DFT results

Q: What does MACE-MPA-0 (machine-learned potential) give for C15 TaV2 (space group #227) (-1% axial strain in the [001] direction)?
A: The frequency of the lowest Γ-point optical mode (negative values denote imaginary frequencies) is 132.0 cm⁻¹.